* gaseous GaC12H26NO3 in the saturated vapor over solid Ga2(C11H23NO3)2(Me)2 (C11H23NO3 has SMILES COCCN(CC(C)(C)[O-])CC(C)(C)[O-]), molecular crystal, space group P-1, 1 formula unit per primitive cell, hypothetical packing copied from the Al analogue: rev-vdW-DF2 (remark: this method missed its lab check on differences between like compounds; melting and decomposition are ignored; this method overstates metal-organics' vapor pressures, on average over tenfold; this functional's sublimation energies depend on the pseudopotentials) equilibrium mole fraction at the temperature corresponding to a vapor pressure of 1 mmHg 0.79
* gaseous Al3(C6H18PSi2)3H6 in the saturated vapor over solid Al3(C6H18PSi2)3H6 (C6H18PSi2 has SMILES C[Si](C)(C)[P-][Si](C)(C)C), molecular crystal, space group P63: r²SCAN-D4//rev-vdW-DF2 (remark: the same calculation in rev-vdW-DF2 missed its lab check on differences between like compounds; melting and decomposition are ignored; this method overstates metal-organics' vapor pressures, on average over tenfold) equilibrium mole fraction at the temperature corresponding to a vapor pressure of 1 mmHg 1
* gaseous HfC10H27N3Si in the saturated vapor over solid Hf2(C6H15NSi)2(NMe2)4 (C6H15NSi has SMILES CC[Si]([N-2])(CC)CC), molecular solid, P21/c, 2 f.u. per primitive cell, assumed isostructural with the titanium analogue: r²SCAN-D4//rev-vdW-DF2 (remark: the same calculation in rev-vdW-DF2 missed its lab check on differences between like compounds; melting and decomposition are ignored; this method overstates metal-organics' vapor pressures, on average over tenfold) equilibrium mole fraction at the temperature corresponding to a vapor pressure of 1 mmHg 2.2e-31
* gaseous Ga2(C3H7S)6 in the saturated vapor over solid Ga2(C3H7S)6 (C3H7S has SMILES CC(C)[S-]), molecular crystal, s.g. P-1, 1 formula unit per primitive cell, hypothetical, aluminum-analogue packing, disorder resolved into an ordered model: r²SCAN-D4//rev-vdW-DF2 (remark: the same calculation in rev-vdW-DF2 missed its lab check on differences between like compounds; melting and decomposition are ignored; this method overstates metal-organics' vapor pressures, on average over tenfold) equilibrium mole fraction at the temperature corresponding to a vapor pressure of 1 mmHg 0.73
* gaseous GaC7H16N in the saturated vapor over solid Ga2(C5H10N)2(Me)4 (C5H10N has SMILES [NH-]C1CCCC1), molecular crystal, space group P21, hypothetical packing copied from the Al analogue: r²SCAN-D4//rev-vdW-DF2 (remark: the same calculation in rev-vdW-DF2 missed its lab check on differences between like compounds; melting and decomposition are ignored; this method overstates metal-organics' vapor pressures, on average over tenfold) equilibrium mole fraction at the temperature corresponding to a vapor pressure of 1 mmHg 5.2e-07
* gaseous In2(C5H9O2)2(C4H9)4 in the saturated vapor over solid In2(C5H9O2)2(C4H9)4 (C5H9O2 has SMILES [O-]CC1CCCO1, C4H9 has SMILES [CH2-]C(C)C), hypothetical P-1 molecular crystal with the packing of its Al counterpart, primitive cell with Z = 1: r²SCAN-D4//rev-vdW-DF2 (remark: the same calculation in rev-vdW-DF2 missed its lab check on differences between like compounds; melting and decomposition are ignored; this method overstates metal-organics' vapor pressures, on average over tenfold) equilibrium mole fraction at the temperature corresponding to a vapor pressure of 1 mmHg 1
* gaseous Al2(C5H10N)2(Me)4 in the saturated vapor over solid Al2(C5H10N)2(Me)4 (C5H10N has SMILES [NH-]C1CCCC1), molecules packed in space group P41212, Z(primitive) = 4: PBE0-D4//rev-vdW-DF2 (remark: the same calculation in rev-vdW-DF2 missed its lab check on differences between like compounds; melting and decomposition are ignored; this method overstates metal-organics' vapor pressures, on average over tenfold) equilibrium mole fraction at the temperature corresponding to a vapor pressure of 1 mmHg 1
* gaseous MgC11H21NO3 in the saturated vapor over solid Mg2(dmamp)2(acac)2, molecular crystal, space group P-1, 1 formula unit per primitive cell: r²SCAN-D4//rev-vdW-DF2 (remark: the same calculation in rev-vdW-DF2 missed its lab check on differences between like compounds; melting and decomposition are ignored; this method overstates metal-organics' vapor pressures, on average over tenfold) equilibrium mole fraction at the temperature corresponding to a vapor pressure of 1 mmHg 7.9e-10
* gaseous YbC10H12N in the saturated vapor over solid Yb2(C5H5)4(NH2)2, molecular crystal, space group I222: rev-vdW-DF2 (remark: this method missed its lab check on differences between like compounds; melting and decomposition are ignored; this method overstates metal-organics' vapor pressures, on average over tenfold; this functional's sublimation energies depend on the pseudopotentials) equilibrium mole fraction at the temperature corresponding to a vapor pressure of 1 mmHg 8.2e-06
* gaseous InC8H18NO in the saturated vapor over solid In2(C6H12NO)2(Me)4 (C6H12NO has SMILES CC([O-])=NC(C)(C)C), molecular crystal, space group P-1, hypothetical packing copied from the Al analogue: r²SCAN+rVV10//rev-vdW-DF2 (remark: the same calculation in rev-vdW-DF2 missed its lab check on differences between like compounds; melting and decomposition are ignored) equilibrium mole fraction at the temperature corresponding to a vapor pressure of 1 mmHg 0.59
* gaseous Al2(C4H11OSi)2(CH2SiMe3)4 in the saturated vapor over solid Al2(C4H11OSi)2(CH2SiMe3)4 (C4H11OSi has SMILES C[Si](C)(C)C[O-], CH2SiMe3 has SMILES C[Si](C)(C)[CH2-]), molecular crystal, space group P-1, 2 formula units per primitive cell, hypothetical packing copied from the Ga analogue: rev-vdW-DF2 (remark: this method missed its lab check on differences between like compounds; melting and decomposition are ignored; this method overstates metal-organics' vapor pressures, on average over tenfold; this functional's sublimation energies depend on the pseudopotentials) equilibrium mole fraction at the temperature corresponding to a vapor pressure of 1 mmHg 1